Relaxed structures from a DFT study of Mo on Si's site at the C core of the basal 90° Shockley partial in SiC (P63mc)

They can include metastable forms and reference structures, such as a clean host or a free molecule. Learned potentials proposed many of the starting structures, and made any amorphous part.

The defect in the dipole's cell (C448MoSi447, net moment 2 μB), relaxed in r2SCAN:
896
Lattice="19.5527 -20.1928 -1.5565 17.7566 20.1928 1.5522 0 0 12.3107" pbc="T T T"
Si 8.958 -2.378 -0.173
C 8.887 -5.506 -0.065
C 17.578 -17.965 -0.014
Si 19.369 -17.342 -0.01
C 19.455 -15.449 -0.011
Si 15.939 -14.796 -0.011
Si 21.243 -14.824 -0.012
C 15.97 -12.905 -0.011
C 21.284 -12.921 -0.013
Si 14.206 -12.276 -0.012
Si 19.513 -12.289 -0.012
Si 24.853 -12.309 -0.019
C 14.205 -10.402 -0.012
C 19.522 -10.397 -0.011
C 24.866 -10.398 -0.014
Si 12.429 -9.789 -0.016
Si 17.744 -9.767 -0.011
Si 23.085 -9.756 -0.012
Si 28.433 -9.759 -0.015
C 12.413 -7.913 -0.022
C 17.724 -7.874 -0.009
C 23.078 -7.845 -0.009
C 28.442 -7.83 -0.008
Si 8.882 -7.354 -0.036
Si 14.179 -7.292 -0.006
Si 19.493 -7.242 -0.008
Si 24.859 -7.198 -0.008
Si 30.235 -7.205 -0.017
C 14.143 -5.423 0.004
C 19.441 -5.352 -0.006
C 24.831 -5.286 -0.002
C 30.26 -5.288 -0.021
Si 10.641 -4.893 0.003
Si 5.406 -4.813 -0.024
Si 15.885 -4.751 0
Si 21.205 -4.707 -0.008
Si 32.081 -4.689 -0.012
Si 26.62 -4.618 0.032
C 5.485 -2.926 -0.022
C 15.805 -2.858 0.019
C 21.091 -2.811 -0.01
C 32.162 -2.783 -0.017
Si 14.023 -2.255 0.027
Si 3.784 -2.238 0.008
Si 19.272 -2.199 -0.003
Si 24.644 -2.116 0.013
Si 30.374 -2.107 -0.029
C 13.781 -0.366 0.033
C 19.057 -0.313 -0.001
C 36.009 -0.304 -0.006
C 10.606 -3.077 0.112
C 26.565 -2.684 0.092
C 4.049 -0.346 0.07
Si 5.926 0.243 0.121
Si 11.991 0.258 0.093
Si 27.17 0.538 0.371
Si 9.394 0.213 1.214
C 8.05 -3.027 1.368
Si 25.079 0.535 1.405
C 8.968 2.103 1.418
C 20.23 -17.98 1.532
C 22.119 -15.465 1.529
C 16.806 -15.433 1.527
Si 23.92 -14.85 1.522
Si 18.585 -14.809 1.527
C 13.326 -12.883 1.528
C 18.624 -12.913 1.527
C 23.954 -12.938 1.522
Si 16.858 -12.283 1.527
Si 22.179 -12.295 1.526
C 11.55 -10.41 1.525
C 16.862 -10.401 1.527
C 22.192 -10.395 1.527
C 27.54 -10.407 1.523
Si 9.773 -9.808 1.523
Si 15.087 -9.781 1.529
Si 20.41 -9.763 1.528
Si 25.761 -9.753 1.525
C 9.766 -7.943 1.509
C 15.069 -7.9 1.53
C 20.394 -7.863 1.53
C 25.763 -7.831 1.53
Si 11.534 -7.331 1.528
Si 16.829 -7.26 1.531
Si 22.169 -7.226 1.53
Si 27.549 -7.187 1.535
C 6.253 -5.457 1.513
C 11.518 -5.475 1.537
C 16.781 -5.375 1.536
C 22.122 -5.331 1.532
C 27.558 -5.267 1.547
Si 8.025 -4.876 1.455
Si 13.247 -4.791 1.533
Si 18.534 -4.727 1.535
Si 23.895 -4.676 1.534
Si 29.385 -4.655 1.533
C 2.883 -2.871 1.538
C 18.427 -2.834 1.541
C 23.778 -2.781 1.537
C 29.455 -2.758 1.533
Si 6.357 -2.357 1.528
Si 21.942 -2.175 1.534
Si 33.115 -2.173 1.526
C 21.694 -0.293 1.532
C 33.359 -0.281 1.5
Si 19.895 0.328 1.542
Si 35.16 0.336 1.523
Si 29.925 0.395 1.524
C 19.725 2.221 1.543
Si 5.181 2.797 1.544
Si 10.754 2.77 1.523
Si 16.156 2.823 1.548
Si 21.469 2.865 1.541
Si 31.858 2.894 1.544
C 5.248 4.698 1.535
C 10.687 4.669 1.535
C 16.069 4.714 1.544
C 21.396 4.749 1.545
C 31.921 4.779 1.543
Si 7.056 5.31 1.509
Si 12.47 5.321 1.541
Si 17.839 5.356 1.543
Si 28.426 5.458 1.548
C 7.078 7.231 1.527
C 12.444 7.23 1.542
C 17.798 7.251 1.543
C 23.118 7.282 1.547
C 28.426 7.322 1.542
Si 10.655 7.857 1.539
Si 16.014 7.872 1.543
Si 21.341 7.887 1.544
Si 26.651 7.916 1.547
C 10.658 9.774 1.542
C 16.007 9.766 1.544
C 21.328 9.765 1.542
C 26.644 9.778 1.536
Si 14.229 10.403 1.544
Si 19.557 10.396 1.543
Si 24.867 10.382 1.539
C 24.865 12.25 1.533
C 14.251 12.31 1.547
C 19.571 12.287 1.543
Si 16.039 12.93 1.546
Si 21.346 12.898 1.541
C 16.094 14.824 1.548
C 21.387 14.78 1.541
Si 17.889 15.45 1.548
C 13.176 -2.896 1.552
Si 11.403 -2.295 1.562
Si 16.629 -2.216 1.553
Si 27.662 -2.092 1.608
C 11.15 -0.407 1.604
C 1.341 -0.317 1.55
C 16.395 -0.33 1.563
Si 3.148 0.303 1.567
Si 14.572 0.287 1.588
C 3.352 2.195 1.55
C 14.385 2.181 1.554
C 30.083 2.288 1.558
C 24.911 2.386 1.552
Si 26.662 2.991 1.602
C 26.665 4.847 1.573
Si 23.147 5.404 1.551
C 18.001 17.346 1.554
Si 16.253 17.994 1.551
C 28.155 -0.239 1.738
C 6.738 -0.522 1.758
C 8.268 -0.527 2.474
Si 8.802 -2.358 2.903
Si 8.884 -7.34 3.043
C 8.879 -5.478 3.016
Si 10.621 -4.83 3.05
Si 24.685 -2.119 3.045
C 24.411 -0.237 3.002
C 30.819 -0.249 3.015
Si 7.94 2.724 2.974
C 7.953 4.646 3.028
C 17.574 -17.964 3.065
Si 19.366 -17.341 3.069
C 19.452 -15.448 3.067
Si 15.95 -14.783 3.067
Si 21.241 -14.822 3.066
C 15.978 -12.899 3.067
C 21.283 -12.921 3.065
Si 14.209 -12.28 3.068
Si 19.512 -12.289 3.066
Si 24.855 -12.311 3.059
C 14.209 -10.408 3.067
C 19.522 -10.397 3.067
C 24.868 -10.398 3.064
Si 12.434 -9.799 3.064
Si 17.744 -9.769 3.067
Si 23.086 -9.756 3.066
Si 28.433 -9.758 3.065
C 12.423 -7.933 3.06
C 17.724 -7.877 3.069
C 23.078 -7.845 3.068
C 28.442 -7.83 3.074
Si 14.178 -7.287 3.065
Si 19.493 -7.243 3.07
Si 24.86 -7.199 3.069
Si 30.235 -7.205 3.076
C 14.139 -5.409 3.067
C 19.44 -5.354 3.073
C 24.834 -5.289 3.07
C 30.262 -5.288 3.084
Si 5.404 -4.819 3.062
Si 15.88 -4.748 3.073
Si 21.204 -4.709 3.072
Si 32.087 -4.696 3.074
Si 26.623 -4.62 3.076
C 5.483 -2.941 3.072
C 10.572 -2.934 3.071
C 15.78 -2.854 3.083
C 21.087 -2.816 3.073
C 32.182 -2.802 3.078
C 26.573 -2.688 3.079
Si 3.775 -2.247 3.079
Si 13.989 -2.247 3.093
Si 19.273 -2.199 3.078
Si 30.412 -2.111 3.07
C 13.701 -0.364 3.144
C 3.967 -0.349 3.109
C 19.049 -0.315 3.075
C 35.998 -0.302 3.074
Si 5.761 0.242 3.146
Si 0.5 0.321 3.092
Si 17.249 0.313 3.089
Si 22.555 0.36 3.05
Si 32.562 0.361 3.052
C 6.067 2.133 3.067
C 11.664 2.128 3.093
C 17.072 2.206 3.085
C 22.355 2.247 3.082
C 32.71 2.255 3.076
C 27.526 2.377 3.149
Si 2.486 2.831 3.092
Si 13.455 2.787 3.093
Si 18.826 2.844 3.08
Si 24.071 2.93 3.102
Si 34.485 2.87 3.076
Si 29.276 2.999 3.093
C 13.378 4.685 3.082
C 18.742 4.731 3.082
C 24.031 4.801 3.101
C 29.3 4.851 3.082
Si 9.758 5.285 3.067
Si 15.158 5.337 3.083
Si 20.501 5.374 3.083
Si 25.783 5.445 3.107
Si 31.07 5.435 3.081
C 9.758 7.212 3.077
C 15.122 7.241 3.082
C 20.463 7.263 3.082
C 25.77 7.311 3.09
Si 7.978 7.865 3.07
Si 13.334 7.863 3.083
Si 18.683 7.879 3.082
Si 23.994 7.904 3.085
Si 29.311 7.918 3.081
C 13.332 9.769 3.083
C 18.672 9.765 3.082
C 23.983 9.77 3.079
Si 11.553 10.421 3.082
Si 16.898 10.4 3.083
Si 22.211 10.39 3.08
C 11.568 12.345 3.085
C 16.918 12.298 3.084
C 22.216 12.27 3.079
Si 18.698 12.918 3.083
Si 23.989 12.868 3.072
Si 13.366 12.952 3.084
C 18.751 14.808 3.085
C 13.411 14.852 3.085
Si 20.536 15.427 3.082
Si 15.22 15.467 3.086
C 15.326 17.366 3.087
Si 18.907 17.979 3.093
Si 11.82 0.23 3.196
Si 27.875 0.564 3.444
Si 8.334 0.215 4.294
C 8.046 -3.007 4.487
Si 29.969 0.54 4.473
C 8.794 2.084 4.504
C 20.229 -17.978 4.606
Si 22.036 -17.359 4.61
C 22.119 -15.464 4.603
C 16.805 -15.435 4.606
Si 18.584 -14.81 4.607
Si 23.919 -14.848 4.597
C 13.323 -12.892 4.607
C 18.624 -12.914 4.606
C 23.954 -12.937 4.597
Si 16.858 -12.283 4.607
Si 22.179 -12.295 4.603
C 11.55 -10.414 4.602
C 16.862 -10.4 4.607
C 22.193 -10.395 4.605
C 27.539 -10.408 4.6
Si 9.774 -9.81 4.597
Si 15.087 -9.777 4.605
Si 20.411 -9.762 4.606
Si 25.761 -9.753 4.604
C 9.767 -7.946 4.581
C 15.067 -7.894 4.604
C 20.396 -7.861 4.608
C 25.762 -7.829 4.608
Si 11.532 -7.327 4.587
Si 16.828 -7.258 4.607
Si 22.173 -7.223 4.608
Si 27.545 -7.178 4.614
C 6.254 -5.463 4.594
C 11.511 -5.463 4.578
C 16.777 -5.373 4.611
C 22.13 -5.326 4.609
C 27.535 -5.243 4.626
Si 8.017 -4.868 4.551
Si 13.251 -4.8 4.604
Si 18.531 -4.727 4.611
Si 23.907 -4.669 4.608
Si 29.339 -4.604 4.609
C 2.879 -2.866 4.617
C 13.185 -2.918 4.616
C 18.418 -2.834 4.615
C 23.814 -2.766 4.6
C 29.337 -2.63 4.605
Si 11.417 -2.359 4.62
Si 6.366 -2.299 4.604
Si 16.618 -2.217 4.62
Si 21.956 -2.172 4.604
Si 33.126 -2.174 4.609
C 1.354 -0.317 4.639
C 16.408 -0.33 4.627
C 21.695 -0.293 4.581
C 33.359 -0.282 4.606
Si 14.598 0.289 4.644
Si 19.894 0.329 4.603
Si 35.157 0.337 4.616
Si 25.119 0.387 4.601
C 3.365 2.19 4.633
C 14.399 2.182 4.626
C 19.721 2.221 4.618
C 24.958 2.285 4.633
C 30.141 2.39 4.621
Si 10.682 2.69 4.602
Si 5.2 2.784 4.627
Si 16.163 2.826 4.623
Si 21.463 2.865 4.618
Si 31.891 2.936 4.617
C 10.654 4.624 4.612
C 5.255 4.689 4.615
C 16.073 4.716 4.621
C 21.394 4.751 4.621
C 26.662 4.833 4.649
C 31.941 4.808 4.618
Si 7.063 5.297 4.589
Si 12.452 5.298 4.618
Si 17.841 5.357 4.621
Si 23.141 5.416 4.627
Si 28.426 5.447 4.631
C 7.08 7.224 4.605
C 12.436 7.218 4.619
C 17.8 7.252 4.621
C 23.114 7.29 4.624
C 28.426 7.315 4.622
Si 10.653 7.858 4.616
Si 16.014 7.871 4.621
Si 21.339 7.89 4.621
Si 26.651 7.914 4.626
C 10.658 9.775 4.619
C 16.007 9.766 4.621
C 21.327 9.767 4.619
C 26.644 9.774 4.615
Si 14.23 10.406 4.621
Si 19.556 10.396 4.621
Si 24.869 10.384 4.616
C 14.25 12.312 4.623
C 19.569 12.286 4.621
C 24.867 12.255 4.61
Si 16.039 12.931 4.623
Si 21.344 12.897 4.619
C 16.093 14.825 4.624
C 21.384 14.778 4.619
Si 17.888 15.451 4.625
C 17.998 17.349 4.63
Si 16.249 17.995 4.628
Si 27.381 -2.064 4.674
C 6.587 -0.402 4.687
Si 3.174 0.299 4.665
Si 26.668 2.973 4.676
C 11.025 -0.529 4.838
C 26.894 -0.232 4.799
C 9.48 -0.554 5.509
Si 8.966 -2.388 5.957
C 17.578 -17.965 6.141
Si 19.369 -17.342 6.146
C 19.455 -15.449 6.145
Si 15.939 -14.796 6.144
Si 21.243 -14.824 6.144
C 15.971 -12.907 6.144
C 21.284 -12.921 6.143
Si 14.207 -12.278 6.143
Si 19.513 -12.289 6.144
Si 24.853 -12.309 6.136
C 14.206 -10.406 6.142
C 19.523 -10.397 6.144
C 24.866 -10.398 6.142
Si 12.431 -9.795 6.139
Si 17.745 -9.767 6.144
Si 23.085 -9.756 6.144
Si 28.433 -9.759 6.14
C 12.416 -7.923 6.132
C 17.725 -7.875 6.145
C 23.078 -7.845 6.147
C 28.442 -7.83 6.147
Si 8.883 -7.355 6.117
Si 14.175 -7.286 6.142
Si 19.494 -7.242 6.146
Si 24.859 -7.198 6.148
Si 30.235 -7.205 6.139
C 8.888 -5.505 6.087
C 14.134 -5.408 6.146
C 19.442 -5.352 6.148
C 30.26 -5.288 6.135
Si 10.645 -4.891 6.126
Si 5.4 -4.813 6.129
Si 15.879 -4.75 6.149
Si 21.206 -4.707 6.147
Si 32.081 -4.689 6.144
C 10.647 -3.06 6.114
C 5.47 -2.927 6.125
C 21.093 -2.811 6.144
C 32.162 -2.783 6.139
Si 19.275 -2.198 6.149
Si 30.375 -2.107 6.127
C 24.234 -0.261 6.105
C 36.008 -0.304 6.149
C 30.641 -0.216 6.079
Si 22.491 0.351 6.131
Si 32.495 0.371 6.124
C 11.69 2.127 6.143
Si 7.951 2.725 6.091
C 7.957 4.647 6.127
Si 9.758 5.287 6.146
Si 7.978 7.865 6.147
C 24.831 -5.286 6.153
Si 26.62 -4.618 6.187
C 15.78 -2.858 6.157
C 26.565 -2.683 6.248
Si 13.995 -2.255 6.16
Si 3.775 -2.237 6.159
Si 24.645 -2.115 6.169
C 13.784 -0.366 6.186
C 4.046 -0.345 6.223
C 19.058 -0.312 6.154
Si 11.991 0.236 6.227
Si 0.495 0.323 6.166
Si 17.244 0.313 6.168
C 6.096 2.142 6.183
C 17.069 2.205 6.164
C 22.346 2.246 6.153
C 32.698 2.256 6.155
C 27.514 2.354 6.227
Si 13.466 2.797 6.155
Si 18.826 2.841 6.16
Si 24.065 2.934 6.155
Si 29.268 2.946 6.176
Si 34.481 2.867 6.158
C 13.383 4.691 6.157
C 18.741 4.729 6.16
C 24.028 4.803 6.159
C 29.293 4.819 6.168
Si 15.161 5.34 6.158
Si 20.501 5.373 6.161
Si 25.782 5.442 6.181
Si 31.063 5.424 6.16
C 9.759 7.214 6.153
C 15.124 7.241 6.159
C 20.463 7.262 6.16
C 25.769 7.309 6.166
Si 13.334 7.861 6.157
Si 18.683 7.878 6.16
Si 23.994 7.903 6.162
Si 29.311 7.918 6.159
C 13.334 9.766 6.158
C 18.671 9.765 6.16
C 23.983 9.769 6.156
Si 11.555 10.416 6.159
Si 16.898 10.399 6.16
Si 22.21 10.389 6.157
C 11.574 12.333 6.163
C 16.917 12.298 6.161
C 22.216 12.269 6.156
Si 13.368 12.949 6.164
Si 18.697 12.918 6.16
Si 23.99 12.865 6.151
C 13.416 14.848 6.167
C 18.749 14.808 6.162
Si 20.533 15.43 6.16
Si 15.223 15.466 6.165
C 15.332 17.364 6.168
Si 18.905 17.98 6.172
Si 5.923 0.245 6.275
Si 27.17 0.537 6.527
Si 9.4 0.205 7.353
C 8.03 -3.032 7.484
Si 8.017 -4.88 7.602
Si 11.392 -2.306 7.628
Si 25.079 0.535 7.56
C 8.968 2.098 7.569
C 20.23 -17.98 7.688
C 22.119 -15.466 7.684
C 16.806 -15.433 7.682
Si 23.92 -14.85 7.677
Si 18.585 -14.809 7.682
C 13.326 -12.884 7.683
C 18.624 -12.913 7.682
C 23.954 -12.939 7.677
Si 16.858 -12.283 7.682
Si 22.179 -12.295 7.681
C 11.55 -10.411 7.681
C 16.862 -10.4 7.682
C 22.192 -10.395 7.683
C 27.54 -10.407 7.679
Si 9.772 -9.81 7.677
Si 15.087 -9.781 7.681
Si 20.41 -9.763 7.684
Si 25.761 -9.754 7.681
C 9.765 -7.946 7.663
C 15.068 -7.9 7.678
C 20.394 -7.863 7.686
C 25.763 -7.831 7.686
Si 11.532 -7.334 7.674
Si 16.829 -7.26 7.683
Si 22.17 -7.226 7.686
Si 27.55 -7.187 7.69
C 6.248 -5.46 7.665
C 11.514 -5.478 7.669
C 16.78 -5.375 7.685
C 22.122 -5.331 7.688
C 27.558 -5.267 7.703
Si 13.244 -4.793 7.684
Si 18.534 -4.727 7.686
Si 23.895 -4.676 7.69
Si 29.385 -4.655 7.688
C 2.882 -2.871 7.694
C 13.168 -2.899 7.698
C 18.426 -2.834 7.686
C 23.779 -2.781 7.692
C 29.455 -2.758 7.689
Si 6.345 -2.356 7.665
Si 16.627 -2.216 7.69
Si 21.942 -2.175 7.689
Si 33.115 -2.173 7.682
C 11.151 -0.416 7.745
C 1.339 -0.317 7.705
C 16.394 -0.331 7.714
C 21.694 -0.293 7.687
C 33.359 -0.281 7.656
Si 3.146 0.303 7.721
Si 14.57 0.285 7.741
Si 19.894 0.328 7.697
Si 35.16 0.336 7.679
Si 29.926 0.395 7.68
C 3.351 2.195 7.705
C 14.383 2.178 7.707
C 19.725 2.221 7.699
C 30.083 2.288 7.714
C 24.911 2.386 7.707
Si 5.18 2.798 7.699
Si 10.753 2.764 7.671
Si 16.155 2.822 7.703
Si 21.469 2.865 7.696
Si 31.858 2.893 7.699
C 5.248 4.699 7.691
C 10.687 4.665 7.687
C 16.068 4.713 7.699
C 21.396 4.749 7.701
C 26.665 4.847 7.729
C 31.921 4.779 7.698
Si 7.056 5.309 7.665
Si 12.47 5.319 7.696
Si 17.838 5.355 7.699
Si 23.147 5.403 7.706
Si 28.426 5.457 7.703
C 7.078 7.231 7.683
C 12.444 7.229 7.697
C 17.798 7.251 7.699
C 23.118 7.282 7.702
C 28.426 7.322 7.698
Si 10.655 7.856 7.694
Si 16.013 7.871 7.699
Si 21.341 7.887 7.699
Si 26.651 7.914 7.703
C 10.658 9.774 7.698
C 16.007 9.765 7.699
C 21.328 9.764 7.697
C 26.644 9.775 7.692
Si 14.229 10.403 7.699
Si 19.557 10.396 7.698
Si 24.867 10.382 7.694
C 24.865 12.25 7.688
C 14.251 12.309 7.702
C 19.569 12.286 7.698
Si 16.039 12.93 7.701
Si 21.344 12.897 7.695
C 16.094 14.824 7.704
C 21.383 14.779 7.695
Si 17.889 15.449 7.703
C 18 17.346 7.709
Si 16.253 17.994 7.707
Si 27.662 -2.092 7.763
Si 26.662 2.991 7.758
C 6.729 -0.521 7.906
C 28.155 -0.239 7.893
C 8.261 -0.527 8.615
C 10.484 -2.994 9.043
Si 8.762 -2.361 9.019
Si 7.942 2.722 9.127
C 17.574 -17.964 9.221
Si 19.366 -17.341 9.224
C 19.452 -15.448 9.222
Si 15.95 -14.782 9.222
Si 21.241 -14.823 9.221
C 15.977 -12.898 9.222
C 21.283 -12.921 9.22
Si 14.209 -12.278 9.223
Si 19.512 -12.289 9.222
Si 24.856 -12.311 9.214
C 14.207 -10.405 9.221
C 19.522 -10.397 9.223
C 24.868 -10.399 9.22
Si 12.432 -9.794 9.22
Si 17.743 -9.768 9.222
Si 23.086 -9.756 9.222
Si 28.433 -9.759 9.22
C 12.419 -7.923 9.214
C 17.723 -7.876 9.223
C 23.078 -7.845 9.224
C 28.442 -7.83 9.23
Si 8.876 -7.348 9.196
Si 14.18 -7.292 9.214
Si 19.492 -7.243 9.224
Si 24.86 -7.199 9.224
Si 30.235 -7.205 9.231
C 8.864 -5.493 9.167
C 14.146 -5.421 9.211
C 19.439 -5.353 9.227
C 24.834 -5.289 9.225
C 30.262 -5.288 9.24
Si 10.599 -4.851 9.166
Si 5.405 -4.819 9.216
Si 15.884 -4.75 9.222
Si 21.203 -4.708 9.226
Si 32.087 -4.696 9.23
Si 26.623 -4.62 9.232
C 5.489 -2.941 9.223
C 15.801 -2.856 9.221
C 21.085 -2.816 9.227
C 32.182 -2.802 9.234
C 26.573 -2.688 9.234
Si 14.013 -2.252 9.233
Si 3.778 -2.248 9.234
Si 19.269 -2.2 9.23
Si 24.685 -2.119 9.201
Si 30.412 -2.111 9.225
C 19.047 -0.316 9.23
C 35.998 -0.302 9.23
C 24.411 -0.237 9.157
C 30.819 -0.249 9.17
Si 0.501 0.321 9.248
Si 17.247 0.31 9.243
Si 22.554 0.36 9.206
Si 32.562 0.361 9.207
C 6.067 2.132 9.222
C 11.666 2.134 9.237
C 17.07 2.204 9.24
C 22.354 2.247 9.237
C 32.71 2.255 9.232
Si 2.486 2.831 9.248
Si 13.455 2.787 9.246
Si 18.825 2.843 9.236
Si 34.485 2.87 9.232
Si 29.276 2.999 9.248
C 7.954 4.644 9.182
C 13.379 4.685 9.238
C 18.741 4.73 9.237
C 29.3 4.851 9.238
Si 9.759 5.281 9.222
Si 15.158 5.337 9.239
Si 20.5 5.373 9.238
Si 31.07 5.435 9.237
C 9.758 7.21 9.231
C 15.123 7.241 9.238
C 20.463 7.262 9.238
C 25.77 7.311 9.246
Si 7.978 7.864 9.226
Si 13.334 7.862 9.238
Si 18.683 7.878 9.237
Si 23.993 7.903 9.24
Si 29.311 7.918 9.237
C 13.332 9.769 9.239
C 18.672 9.765 9.237
C 23.982 9.768 9.233
Si 11.553 10.42 9.237
Si 16.898 10.4 9.238
Si 22.21 10.389 9.235
C 11.568 12.344 9.241
C 16.917 12.298 9.239
C 22.214 12.269 9.233
Si 18.698 12.918 9.238
Si 23.986 12.865 9.226
Si 13.366 12.952 9.239
C 18.75 14.807 9.241
C 13.411 14.852 9.24
Si 20.535 15.427 9.238
Si 15.22 15.467 9.242
C 15.326 17.366 9.243
Si 18.906 17.979 9.249
C 13.695 -0.369 9.301
C 3.964 -0.35 9.263
Si 5.755 0.241 9.297
Si 11.809 0.232 9.345
C 27.526 2.377 9.304
Si 24.071 2.929 9.257
C 24.03 4.801 9.256
Si 25.783 5.445 9.262
Si 27.875 0.565 9.599
Si 8.321 0.217 10.447
C 8.06 -3.003 10.644
Si 29.969 0.54 10.628
C 9.768 -7.94 10.736
Si 11.529 -7.309 10.742
C 6.256 -5.461 10.749
C 11.51 -5.419 10.732
Si 8.022 -4.868 10.706
Mo 11.418 -2.378 10.713
C 21.694 -0.293 10.736
C 8.795 2.083 10.658
Si 7.064 5.296 10.744
C 20.229 -17.978 10.762
Si 22.036 -17.359 10.765
C 22.119 -15.464 10.759
C 16.804 -15.435 10.761
Si 18.584 -14.81 10.762
Si 23.919 -14.849 10.752
C 13.323 -12.89 10.762
C 18.624 -12.914 10.761
C 23.954 -12.938 10.753
Si 16.858 -12.282 10.762
Si 22.179 -12.295 10.758
C 11.55 -10.41 10.758
C 16.862 -10.399 10.762
C 22.192 -10.394 10.76
C 27.539 -10.408 10.756
Si 9.775 -9.806 10.753
Si 15.087 -9.777 10.76
Si 20.411 -9.761 10.761
Si 25.761 -9.753 10.759
C 15.066 -7.895 10.76
C 20.395 -7.861 10.763
C 25.762 -7.829 10.764
Si 16.827 -7.258 10.763
Si 22.172 -7.223 10.763
Si 27.545 -7.178 10.769
C 16.776 -5.372 10.766
C 22.128 -5.326 10.765
C 27.535 -5.243 10.781
Si 13.29 -4.823 10.763
Si 18.531 -4.727 10.766
Si 23.906 -4.669 10.763
Si 29.339 -4.604 10.765
C 13.344 -2.977 10.782
C 2.886 -2.866 10.774
C 18.419 -2.835 10.77
C 23.812 -2.766 10.755
C 29.337 -2.63 10.761
Si 6.371 -2.3 10.76
Si 16.62 -2.22 10.775
Si 21.953 -2.173 10.759
Si 33.126 -2.174 10.764
Si 27.381 -2.064 10.829
C 6.579 -0.404 10.837
C 1.356 -0.317 10.795
C 16.404 -0.334 10.782
C 33.359 -0.282 10.762
Si 3.175 0.298 10.821
Si 14.593 0.286 10.8
Si 19.892 0.327 10.759
Si 35.157 0.337 10.772
Si 25.119 0.387 10.756
C 3.366 2.189 10.789
C 14.396 2.181 10.782
C 19.72 2.22 10.773
C 24.958 2.285 10.788
C 30.141 2.391 10.777
Si 10.687 2.685 10.757
Si 5.201 2.783 10.783
Si 16.161 2.825 10.778
Si 21.462 2.865 10.773
Si 31.891 2.936 10.773
Si 26.668 2.973 10.831
C 10.655 4.622 10.768
C 5.256 4.688 10.771
C 16.073 4.715 10.776
C 21.393 4.751 10.777
C 26.662 4.833 10.804
C 31.941 4.808 10.774
Si 12.453 5.299 10.773
Si 17.841 5.357 10.776
Si 23.14 5.416 10.783
Si 28.426 5.447 10.786
C 7.081 7.223 10.76
C 12.436 7.218 10.774
C 17.8 7.252 10.776
C 23.114 7.29 10.779
C 28.426 7.316 10.778
Si 10.653 7.857 10.771
Si 16.015 7.872 10.776
Si 21.339 7.89 10.777
Si 26.651 7.914 10.782
C 10.658 9.775 10.775
C 16.007 9.767 10.776
C 21.326 9.767 10.775
C 26.644 9.775 10.771
Si 14.23 10.406 10.776
Si 19.556 10.396 10.776
Si 24.866 10.382 10.771
C 24.862 12.25 10.765
C 14.25 12.312 10.778
C 19.569 12.286 10.777
Si 16.039 12.931 10.778
Si 21.344 12.897 10.774
C 16.094 14.825 10.78
C 21.385 14.778 10.775
Si 17.889 15.451 10.78
C 18 17.349 10.786
Si 16.25 17.995 10.784
C 10.973 -0.414 11.017
C 26.894 -0.232 10.955
C 9.451 -0.536 11.685
C 30.641 -0.216 12.235
Si 7.952 2.725 12.247
C 24.234 -0.261 12.26
Si 0.496 0.323 12.322
Si 17.242 0.31 12.323
Si 22.49 0.351 12.286
Si 32.495 0.371 12.28
C 6.098 2.14 12.339
C 11.696 2.147 12.312
C 17.068 2.203 12.32
C 22.346 2.246 12.308
C 32.698 2.256 12.31
Si 13.47 2.805 12.314
Si 18.825 2.84 12.315
Si 24.065 2.934 12.311
Si 29.268 2.947 12.331
Si 34.481 2.868 12.313
C 7.958 4.647 12.282
C 13.386 4.696 12.313
C 18.741 4.729 12.316
C 24.028 4.803 12.314
C 29.293 4.82 12.324
Si 9.76 5.286 12.301
Si 15.163 5.342 12.313
Si 20.501 5.372 12.316
Si 25.782 5.442 12.336
Si 31.063 5.425 12.315
C 9.759 7.213 12.308
C 15.125 7.243 12.314
C 20.463 7.262 12.316
C 25.769 7.31 12.322
Si 7.978 7.865 12.303
Si 13.335 7.862 12.312
Si 18.683 7.878 12.315
Si 23.993 7.902 12.318
Si 29.311 7.92 12.314
C 13.334 9.767 12.314
C 18.672 9.765 12.315
C 23.983 9.768 12.312
Si 11.555 10.416 12.314
Si 16.898 10.4 12.316
Si 22.21 10.39 12.313
C 11.574 12.333 12.318
C 16.917 12.298 12.317
C 22.216 12.27 12.312
Si 13.369 12.949 12.319
Si 18.698 12.918 12.316
Si 23.99 12.865 12.306
C 13.417 14.848 12.322
C 18.751 14.809 12.318
Si 20.536 15.429 12.316
Si 15.223 15.466 12.321
C 15.333 17.364 12.324
Si 18.909 17.98 12.329
C 27.514 2.354 12.383
